Calculated properties

- C10H13NO2S in P-1: HSE calculated smallest direct band-gap energy Eg,dir 5.06 eV, calculated Eg (with SOC) 4.97 eV
- Ba1 Mo4 O16 Yb2 in C2/c: HSE calculated smallest direct band-gap energy Eg,dir 4.17 eV
- AcMoO3 in Imma: HSE calculated smallest direct band-gap energy Eg,dir 3.12 eV
- Ag1 Al1 Hg2 S4 in I-42m: HSE calculated smallest direct band-gap energy Eg,dir 1.57 eV, calculated Eg (with SOC) 1.54 eV, calculated smallest direct gap including spin–orbit coupling (SOC) 1.57 eV